Simulation summary

When beryllium silicon nitride (P$\bar{4}$m2) is calculated with DFT-r2SCAN, the net magnetization is 0.00 Bohr magnetons per atom. When Si26C27P (F-43m) is calculated with DFT-r2SCAN, the net magnetization is 0.00 Bohr magnetons per atom. When AuInO$_{2}$ (R$\bar{3}$m) is calculated with DFT-HSE06, the net magnetization is 0.00 Bohr magnetons per atom. We ran DFT-HSE06 on antifluorite dimagnesium germanide and found that its net magnetization is 0.00 Bohr magnetons per atom. We ran DFT-r2SCAN on Ti$_{4}$V$_{4}$Fe$_{14}$NiBeSi$_{8}$ (F$\bar{4}$3m) and found that its net magnetization is 0.07 Bohr magnetons per atom. When Y$_{5}$Ir$_{3}$ (P4/ncc) is calculated with DFT-r2SCAN, the net magnetization is 0.00 Bohr magnetons per atom. When Y$_{4}$Ir$_{7}$Ge$_{6}$ (Im$\bar{3}$m) is calculated with DFT-r2SCAN, the net magnetization is 0.00 Bohr magnetons per atom. We ran DFT-r2SCAN on Fe5Co4Al (P4/mmm) and found that its net magnetization is 2.00 Bohr magnetons per atom.